Simulation summary

manganese substituted on a Ti site at the CSL interface between C54-type TiSi2(001) and Ta-terminated WC-type TaN(0001), 1.38 nm² per solute atom, 7:19 coincidence of surface unit cells, 4.2° in-plane rotation, strain in TaN of -1.2% and -1.8%, a-axis shortest and c-axis longest by r2SCAN meta-GGA (remark: not checked against measurements; an idealized interface, with no sites tried inside the TaN; the host has moments that may be an artifact; the conductor would break within itself first) -> free-surface segregation energy (substitutional, bulk TiSi2 reference, solute on the TiSi2 fracture face, negative = binding) -1.01 eV
Ru_Si at the coincidence-site interface between C54 TiSi2(001) and 3C-SiC(111) terminated by Si, 0.59 nm² per solute atom, 3:7 coincidence of surface unit cells, 10.7° in-plane rotation, strain in SiC of 1.6% and 1%, a-axis shortest and c-axis longest by r2SCAN meta-GGA (remark: not checked against measurements; an idealized interface, with no sites tried inside the SiC; may depend strongly on the coverage) -> free-surface segregation energy (substitutional, bulk TiSi2 reference, solute on the TiSi2 fracture face, negative = binding) -2.43 eV